compound & symmetry & method & cell volume per atom [Å³ per atom] \\
\hline
ZrGe2O6 & P-31m & MACE-MPA-0 (machine-learned potential) & 10.9 \\
TiReS2Te2 & P3m1 & r²SCAN+D3(BJ)-ATM & 22.6 \\